crystal & space group & system & theory & remark & ΔE$_f$ [eV] \\
\hline
triclinic ZnCdSeTe & P1, No. 1 & neutral Va$_\text{Te}$ (site 1 of 4), 32 atoms per supercell, pure elements as reference & GGA-PBEsol & - & 2.67 \\
trigonal Ti$_2$Hf$_3$Se$_9$Te & P3m1, No. 156 & neutral H$_\text{i}$, 45 atoms per supercell, pure elements as reference & optB88-vdW & doubtful: it includes the strain energy of another functional's geometry & 0.79 \\
tetragonal Rh$_2$SrB$_2$N & I4/mmm, No. 139 & neutral Va$_\text{B}$, 30 atoms per supercell, pure elements as reference & r2SCAN+SOC & - & 4.16 \\
trigonal GaInSeTe & P3m1, No. 156 & neutral Ga$_\text{In}$ (site 3 of 3), 36 atoms per supercell, pure elements as reference & rVV10 & - & -0.09 \\
trigonal MoZrN$_2$ & P31m, No. 157 & neutral Va$_\text{Mo}$ (6-fold site), 36 atoms per supercell, pure elements as reference & GGA-PBEsol & - & 4.12 \\
tetragonal In$_3$MoZr$_4$ & P4/mmm, No. 123 & neutral Va$_\text{Zr}$ (12-fold site), 32 atoms per supercell, pure elements as reference & GGA-PBEsol & - & 1.16 \\
orthorhombic Cu$_{11}$NiPt$_4$ & Fmmm, No. 69 & neutral Va$_\text{Cu}$ (site 4 of 5), 32 atoms per supercell, pure elements as reference & HSE & doubtful: it includes the strain energy of another functional's geometry & 1.36 \\
trigonal Ta$_2$Ba$_3$NaO$_9$ & P$\bar{3}$m1, No. 164 & neutral Na$_\text{Ba}$ (site 1 of 2), 30 atoms per supercell, pure elements as reference & GGA-PBEsol & - & 5.18 \\